Simulation summary

formula  space group  method  volume [A^3/atom]
monoclinic Li3H3As2  Pm  PET-OMat-S (machine-learned potential)  16.4
tetragonal ordered AlP0.2Sb0.8  I-4  DFT-PBEsol  27.3
tetragonal PtPdNi2Si2  P4mm  OFR2  12.5
cubic MnPd2Pb  Fm-3m  AM05  16.5